First-principles data

## a-SiO2 with a surface OH coverage of 4.1 per nm², dicarbonyl(cyclopentadienyl)(ethyl)ruthenium adsorbed on a full inhibitor layer of (dimethylamino)trimethylsilane (bound by SiMe3(NMe2) + H* → SiC3H9* + C2H7N; 2.8 per nm²), less one molecule per cell,, 1.45 nm² periodic slab model
transition-state theory on optB88-vdW//r²SCAN+rVV10 results
remark: not checked against measurements; one patch of a glass that a learned potential made; the slab has a lower form; with estimated vibrations
Arrhenius activation energy Ea,des for desorption of the intact molecule, T = 250 °C: 0.83 eV
log10 of the rate constant for non-dissociative desorption in s⁻¹ at 150 °C: 8.0
log10 of the rate constant for non-dissociative desorption in s⁻¹ at 250 °C: 9.9
log10 of the rate constant for non-dissociative desorption in s⁻¹ at 350 °C: 11.2